{"formula": "a bilayer of GaSe-type Ga2SSe (S-Ga-Ga-Se from the bottom) on ZrS2 midway between AbC AccA and AbC BaaB stacking", "case": "sites lettered from the bottom, anions in capitals, strained to a common lattice", "xc": "rev-vdW-DF2", "remark": "not checked against measurements; sensitive to the choice of valence shells", "energy relative to AbC AccA stacking [meV per unit cell]": 18.66, "vertical distance between the nearest atomic planes of adjacent layers [angstrom]": 3.139}
{"formula": "bilayer of GaSe-type GaInS2 (S-Ga-In-S from the bottom) on SnS2 with its upper layer shifted 7/12 of the cell's long diagonal from AbC CbbC stacking", "case": "planes lettered upward from the bottom, anions in caps, common lattice by strain, AbC AccA at slide fraction 1/3", "xc": "r2SCAN+rVV10", "remark": "not checked against measurements", "energy relative to AbC AccA stacking [meV per unit cell]": 11.60, "vertical distance between the nearest atomic planes of adjacent layers [angstrom]": 3.174, "potential step (top vacuum minus bottom vacuum) [mV]": -423.4}